Calculated properties

[r²SCAN] Zr10GaSb6 (space group P-31m): zirconium 4d occupation number per atom = 3.3, E_F-referenced center of mass of the occupied Zr 4d partial DOS = -2.07 eV, gallium 4s occupation number per atom = 1.2, E_F-referenced center of mass of the occupied Ga 4s partial DOS = -6.59 eV, gallium 4p occupation number per atom = 2.4, E_F-referenced center of mass of the occupied Ga 4p partial DOS = -2.12 eV
[r²SCAN] Mg30ZnNbO32 (space group P4/mmm): zinc 3d occupation number per atom = 9.9, centroid of the occupied Zn 3d PDOS (E_VBM = 0) = -7.91 eV, niobium 4d occupation number per atom = 3.9, centroid of the occupied Nb 4d PDOS (E_VBM = 0) = -2.25 eV, oxygen 2p occupation number per atom = 5.5, centroid of the occupied O 2p PDOS (E_VBM = 0) = -5.90 eV
[r2SCAN+rVV10] FrHgAs (space group P6_3/mmc): mercury 5d occupation number per atom = 9.9, E_F-referenced center of mass of the occupied Hg 5d partial DOS = -7.41 eV, arsenic 4s occupation number per atom = 1.9, E_F-referenced center of mass of the occupied As 4s partial DOS = -10.46 eV, arsenic 4p occupation number per atom = 4.4, E_F-referenced center of mass of the occupied As 4p partial DOS = -2.00 eV
[r²SCAN] CoNi2InC (space group P4/mmm): cobalt 3d occupation number per atom = 7.8, E_F-referenced center of mass of the occupied Co 3d partial DOS = -2.38 eV, nickel 3d occupation number per atom = 8.8, E_F-referenced center of mass of the occupied Ni 3d partial DOS = -2.31 eV, indium 5s occupation number per atom = 1.2, E_F-referenced center of mass of the occupied In 5s partial DOS = -7.17 eV
[r²SCAN] Sc3Ru2RhGa3 (space group P-62m): scandium 3d occupation number per atom = 1.8, E_F-referenced center of mass of the occupied Sc 3d partial DOS = -2.15 eV, ruthenium 4d occupation number per atom = 7.6, E_F-referenced center of mass of the occupied Ru 4d partial DOS = -2.07 eV, rhodium 4d occupation number per atom = 8.4, E_F-referenced center of mass of the occupied Rh 4d partial DOS = -2.72 eV
[r²SCAN] Y5GeAs4 (space group I4/m): yttrium 4d occupation number per atom = 1.9, germanium 4s occupation number per atom = 1.4, E_F-referenced center of mass of the occupied Ge 4s partial DOS = -7.51 eV, germanium 4p occupation number per atom = 3.1, E_F-referenced center of mass of the occupied Ge 4p partial DOS = -0.97 eV, arsenic 4s occupation number per atom = 1.5
[r²SCAN] CaGaAs (space group Pnma): gallium 4s occupation number per atom = 1.1, E_F-referenced center of mass of the occupied Ga 4s partial DOS = -7.45 eV, gallium 4p occupation number per atom = 2.2, arsenic 4s occupation number per atom = 1.6, E_F-referenced center of mass of the occupied As 4s partial DOS = -11.36 eV, arsenic 4p occupation number per atom = 4.3
[r²SCAN] Er2CdGe2 (space group P4/mbm): germanium 4p occupation number per atom = 3.2, E_F-referenced center of mass of the occupied Ge 4p partial DOS = -3.03 eV
[r2SCAN+rVV10] ScSnTe3 (space group P21/m): scandium 3d occupation number per atom = 1.7, E_F-referenced center of mass of the occupied Sc 3d partial DOS = -2.01 eV, tin 5s occupation number per atom = 1.7, E_F-referenced center of mass of the occupied Sn 5s partial DOS = -6.46 eV, tin 5p occupation number per atom = 2.1, tellurium 5s occupation number per atom = 1.8
[r2SCAN+rVV10] SrAl4Se7 (space group Pmn2_1): aluminum 3p occupation number per atom = 1.7, selenium 4p occupation number per atom = 4.7, centroid of the occupied Se 4p PDOS (E_VBM = 0) = -1.96 eV
[r²SCAN] BaCaMg6 (space group Amm2): barium 5p occupation number per atom = 6.0, E_F-referenced center of mass of the occupied Ba 5p partial DOS = -13.72 eV
[r²SCAN] LaRhGeN (space group P4/nmm): germanium 4s occupation number per atom = 1.2, E_F-referenced center of mass of the occupied Ge 4s partial DOS = -9.12 eV, germanium 4p occupation number per atom = 2.3, E_F-referenced center of mass of the occupied Ge 4p partial DOS = -3.97 eV, nitrogen 2p occupation number per atom = 4.0, E_F-referenced center of mass of the occupied N 2p partial DOS = -3.43 eV
[r²SCAN] Sc6IrPt5 (space group Cmmm): scandium 3d occupation number per atom = 1.8, E_F-referenced center of mass of the occupied Sc 3d partial DOS = -3.13 eV, iridium 5d occupation number per atom = 8.1, E_F-referenced center of mass of the occupied Ir 5d partial DOS = -2.96 eV, platinum 5d occupation number per atom = 9.0, E_F-referenced center of mass of the occupied Pt 5d partial DOS = -3.87 eV
[r2SCAN+rVV10] C26H36Cd2N2Se6 (space group P-1): nitrogen 2p occupation number per atom = 2.3, centroid of the occupied N 2p PDOS (E_VBM = 0) = -7.88 eV, hydrogen 1s occupation number per atom = 0.6, centroid of the occupied H 1s PDOS (E_VBM = 0) = -6.82 eV, cadmium 4d occupation number per atom = 10, centroid of the occupied Cd 4d PDOS (E_VBM = 0) = -8.28 eV
[r²SCAN] Ag2InBSe4 (space group I-4): selenium 4p occupation number per atom = 4.5, centroid of the occupied Se 4p PDOS (E_VBM = 0) = -3.08 eV
[r²SCAN] Zr3In3Al2 (space group P-62m): aluminum 3p occupation number per atom = 2.2, E_F-referenced center of mass of the occupied Al 3p partial DOS = -3.06 eV
[r²SCAN] Ba3Bi2InO9 (space group P-3m1): indium 5s occupation number per atom = 0.5, E_F-referenced center of mass of the occupied In 5s partial DOS = -6.24 eV, indium 5p occupation number per atom = 0.7, E_F-referenced center of mass of the occupied In 5p partial DOS = -4.43 eV, oxygen 2p occupation number per atom = 5.1, E_F-referenced center of mass of the occupied O 2p partial DOS = -3.14 eV
[r²SCAN] CaLa3Zn4 (space group P4/mmm): lanthanum 5d occupation number per atom = 2.8, E_F-referenced center of mass of the occupied La 5d partial DOS = -1.62 eV, lanthanum 4f occupation number per atom = 0.2, E_F-referenced center of mass of the occupied La 4f partial DOS = -0.91 eV, zinc 3d occupation number per atom = 10, E_F-referenced center of mass of the occupied Zn 3d partial DOS = -7.22 eV
[r²SCAN] Y3CoIn3Ge2 (space group P-62m): yttrium 4d occupation number per atom = 2.1, E_F-referenced center of mass of the occupied Y 4d partial DOS = -2.55 eV, cobalt 3d occupation number per atom = 7.9, E_F-referenced center of mass of the occupied Co 3d partial DOS = -1.83 eV, indium 5s occupation number per atom = 1.1, E_F-referenced center of mass of the occupied In 5s partial DOS = -6.39 eV
[r2SCAN+rVV10] BiCdInBr6 (space group P-31c): bismuth 6s occupation number per atom = 2.0, centroid of the occupied Bi 6s PDOS (E_VBM = 0) = -10.33 eV, bismuth 6p occupation number per atom = 2.0, cadmium 4d occupation number per atom = 10, centroid of the occupied Cd 4d PDOS (E_VBM = 0) = -8.24 eV, indium 5s occupation number per atom = 1.9
[r²SCAN] Y6MnGe2S14 (space group P3): sulfur 3p occupation number per atom = 4.7, centroid of the occupied S 3p PDOS (E_VBM = 0) = -2.92 eV
[r²SCAN] LaYRhIr (space group F-43m): lanthanum 5d occupation number per atom = 2.3, E_F-referenced center of mass of the occupied La 5d partial DOS = -2.68 eV, lanthanum 4f occupation number per atom = 0.2, E_F-referenced center of mass of the occupied La 4f partial DOS = -1.93 eV, yttrium 4d occupation number per atom = 1.9, E_F-referenced center of mass of the occupied Y 4d partial DOS = -2.43 eV
[r²SCAN] Co3NiAs12 (space group R-3): arsenic 4p occupation number per atom = 3.4, E_F-referenced center of mass of the occupied As 4p partial DOS = -4.28 eV
[r²SCAN] CaSc2S4 (space group Cmcm): scandium 3d occupation number per atom = 1.6, sulfur 3p occupation number per atom = 5.0, centroid of the occupied S 3p PDOS (E_VBM = 0) = -2.27 eV